DFT results

AM05 run on Ru2AgCu3 (space group Amm2), +3% uniaxial strain along [001] finished: volume per atom = 13.3 Å³ per atom
MACE-MPA-0 (machine-learned potential) run on CsRbAuBr₄ (space group Pmmm) finished: volume per atom = 43.4 Å³ per atom